{"compound": "Ir(acac)(CO)2 adsorbed on Ir(111) precovered with 5.0 C2H5 per nm²", "system": "1.61 nm² cell, acac: acetylacetonate", "method": "rev-vdW-DF2", "shortest bond from adsorbate Ir to surface Ir [Å]": 2.68, "shortest bond from adsorbate C to surface Ir [Å]": 1.94, "longest C-C bond length within the adsorbate [Å]": 1.50, "Ir-O bond length within the adsorbate [Å]": 2.06, "longest C-O bond length within the adsorbate [Å]": 1.29, "Ir-C bond length within the adsorbate [Å]": 2.05}